Within r²SCAN, interstitial C near the interface between nitrided SiO₂ and the (112̄0) face of 4H-SiC (in a-SiO₂ 0.1 Å from interface 2, nearest neighbours 1 H + 1 N + 1 Si when q = +2, 1 O + 2 Si when q = -2) (remark: one site in one model; one charge is only metastable; includes a wider rearrangement of the stack; its rebonding leaves an atom further out short of a bond; the defect moves or rebonds away from this site; the same calculation in HSE06 missed its lab check) is found to have an ε(0/-1) − E_VBM, 4H-SiC of 3.40 eV.
an interstitial O defect in the near-interface region of an Al₂O₃/4H-SiC(0001) stack (0.4 Å into the amorphous Al2O3 from interface 2, the C face, (000-1), of 4H-SiC against Al2O3, bonded to 1 C + 2 Si at charge +2, bonded to 1 Al + 1 C at charge -2) was studied in HISS (remark: one site in one model; includes a wider rearrangement of the stack; involves a charge that breaks a bond of the interface's own; not converged with the cell's size; the same calculation in HSE06 missed its lab check), where its ε(0/-2) − E_VBM, 4H-SiC equals 1.40 eV.